Calculated properties

Heusler Ru2MnGa (Fm-3m) by PBEsol (remark: not the ground state) → V/N 12.9 Å³ per atom
Pb2SnSSe2 (P-3m1) by PET-MAD-S 1.6 (machine-learned potential) (remark: without LO-TO splitting) → maximum zone-center phonon frequency (no LO-TO splitting) 193 cm⁻¹
Al6PAs4Sb (Pmm2) by PBEsol → V/N 23.5 Å³ per atom
Ta2WN3 (Amm2) by r2SCAN → e-ph coupling constant 0.897, electron mean free path at 300 K 3.932 nm